First-principles data

Crystal  System  Functional  Remark  Result
HCHO* dissociation to CH2* and O* on Rh(111) with 1.9 preadsorbed methylcyclopentadienyl groups per nm²  1.57 nm² surface supercell  optB88-vdW//rev-vdW-DF2  the same calculation in rev-vdW-DF2 missed its lab check on clean surfaces' barriers  activation energy (Ea) relative to the adsorbed reactant state 1.03 eV; activation energy of the reverse reaction from the separately adsorbed products 1.19 eV
*CH3C(O)CHCCH2 → *CH2CCHC(CH2)O + *H on the Al/Ru-terminated RuAl(110) facet  -  rev-vdW-DF2  this method missed its lab check  activation energy (Ea) relative to the adsorbed reactant state 0.52 eV; transition-state energy referenced to the vapor-phase reactant -2.78 eV
IrCl(CO)3(a) → IrCl(CO)2(a) + CO(a) on zinc-precovered iridium (111) at 15.5 Zn nm⁻²  1.03 nm² surface supercell  optB88-vdW//rev-vdW-DF2  the same calculation in rev-vdW-DF2 missed its lab check on clean surfaces' barriers; it may split as it lands; the barrier may be too high, as the path starts above the reactants' lowest state; the path may rise further; only an estimate, as no saddle converged; further bonds break past the saddle  activation energy (Ea) relative to the adsorbed reactant state 1.31 eV
N2H4* → 2 NH2* on Br-precovered Mo(321) (6.3 Br/nm²)  1.11 nm² surface supercell  r²SCAN+rVV10//rev-vdW-DF2  the same calculation in rev-vdW-DF2 missed its lab check on clean surfaces' barriers  activation energy (Ea) relative to the adsorbed reactant state 0.59 eV; activation energy of the reverse reaction from the separately adsorbed products 3.55 eV; difference in gas-referenced transition-state energy between the covered and clean surfaces (covered − clean) 0.75 eV